## Cs$_2$TlBiBr$_6$ in P2$_1$/c
r2SCAN+rVV10 results
mass per unit volume: 4.84 g/cc
energy relative to competing phases: 18 meV atom⁻¹
cohesive energy: 2.92 eV atom⁻¹

## LiAuIn$_4$ in P4/nbm
r2SCAN results
mass per unit volume: 8.50 g/cc
energy relative to competing phases: 41 meV atom⁻¹
cohesive energy: 2.68 eV atom⁻¹
electronic DOS g(E$_F$): 0.40 per eV per atom